According to harmonic transition-state theory on rev-vdW-DF2, Ir(cyclohexa-1,3-diene)_ads → Ir_ads + cyclohexa-1,3-diene_ads on the (100) facet of iridium (chd: 1,3-cyclohexadiene) (remark: this method missed its lab check on barriers; the barrier may be too low, as DFT didn't follow the whole path; the saddle is mainly another motion than the bond's breaking) has a log10(k_1/s⁻¹), forward step, T = 200 °C of 1.1, a log10(k_1/s⁻¹), forward step, T = 300 °C of 3.1, a log10(k_1/s⁻¹), forward step, T = 400 °C of 4.4 and a log10 k_b (s⁻¹ per site, unit coverages) at 300 °C of 2.8.